Computed values

compound; symmetry; system; method; remark; result
SrNiF4; Cmc21; (0 1 0)-oriented surface, t_film = 7.2 Å; PET-OMat-S+D3(BJ) (machine-learned potential); not the ground state; γ_surf 0.53 J/m^2
ordered Ta0.6Nb0.4W; P2/m; (1 1 0)-oriented surface, t_film = 4.7 Å; DFT-HSE06; -; calculated E_gap 0.00 eV
ordered Zr0.5Ti0.5B2; P6/mmm; (11-20)-oriented surface, t_film = 6.2 Å; DFT-PBEsol; -; γ_surf 3.99 J/m^2
Ta6Zn7; R-3m; substitutional Al on the Zn site (6-fold site), dopant: Al, 3.57%; DFT-PBEsol; -; average DOS within approximately ±0.4 eV of the Fermi level 0.547 states/eV per atom
Pb6SnSe4Te3; Cm; neutral Se monovacancy (site 2 of 4), 42-atom host supercell, chemical potentials taken from the elemental phases; DFT-r2SCAN; -; formation enthalpy 2.40 eV
Ba2MgF6; -; (100) film, about 8 Å thick (on the ordered crystal's own axes), with Br for the outermost F; DFT-r2SCAN; -; VBM depth below vacuum 6.85 eV
antiperovskite Co3SnC; Pm-3m; substitutional Sb on the Sn site, sublattice concentration 1/7; DFT-PBEsol; -; "near-EF spin polarization -10.76 %; net spin magnetisation per cell 10.26 μB; max. atomic spin moment ms 0.496 μB"
ilmenite-type CuVO3; R-3; substitutional Ag on the vanadium site, sublattice concentration 1/8; DFT-PBEsol; -; "net spin magnetisation per cell 4 μB; max. atomic spin moment ms 0.372 μB"